Simulation summary

Q: What does r2SCAN give for monoclinic AlGa3N2Sb2 (space group No. 8) (remark: doubtful)?
A: The electronic density of states near the Fermi level (within about 0.2 eV) is 0.145 states/eV per atom.

Q: What does LDA give for orthorhombic RhCuW2 (space group No. 25)?
A: The electronic density of states near the Fermi level (within about 0.2 eV) is 0.659 states/eV per atom and the Fermi velocity averaged over the Fermi surface is 4.253 10⁵ m/s.

Task: estimate the LDA result for hexagonal W3Ru2C2N3 (space group No. 187).
Answer: electronic density of states near the Fermi level (within about 0.2 eV) 0.709 states/eV per atom and highest spin magnetic moment among all atomic sites 0.000 Bohr magnetons

Q: What does BLYP give for BaVN3 (space group Cmcm) (at 8 GPa)?
A: The electronic density of states near the Fermi level (within about 0.2 eV) is 0.168 states/eV per atom.